Formula	Space group	Theory	Result
SnTiZr	P4/nmm	DFT (r2SCAN)	magnetisation μ_0M 0.19 T; spin polarization at the Fermi level 0.0 %
V₂Pu₃N₆	I4/mmm	DFT (r2SCAN)	net spin moment 0.54 μ_B/atom
Ga₉Sr₅	R3̄m	DFT (r2SCAN)	per-atom electron population of the occupied Ga(4s) states 1.2; occupied Ga 4s band centre relative to E_F -5.94 eV; per-atom electron population of the occupied Ga(4p) states 2.5; occupied Ga 4p band centre relative to E_F -2.55 eV
ScAu2Al2	I4/mmm	DFT (r2SCAN)	DOS(E_F) (with SOC) 0.54 per eV per atom
InPdPt₂	I4̄m2	DFT (r2SCAN)	optical reflectivity R at 450 nm 57 %; optical reflectivity R at 550 nm 59 %; optical reflectivity R at 633 nm 59 %; optical reflectivity R at 650 nm 60 %
PtNiFe₇Ta₃	P3m1	DFT (r2SCAN)	minimum Fe–Fe interatomic distance 2.36 Å; shortest Fe–Ni distance 2.42 Å; shortest Ta–Fe distance 2.77 Å; shortest Fe–Pt distance 2.81 Å; shortest Ta–Ni distance 2.81 Å
UCa₂Cs₃S₆	C2/m	r2SCAN+rVV10	average QTAIM charge of Cs 0.79 e; average QTAIM charge of Ca 1.53 e; average QTAIM charge of U 2.21 e; average QTAIM charge of S -1.27 e
GaLaPoO₆	P3̄1c	r2SCAN shifted to the HSE06 gap	index of refraction at 589 nm for light polarized perpendicular to the c-axis 2.09; refractive index at 589 nm for light polarized along c 2.02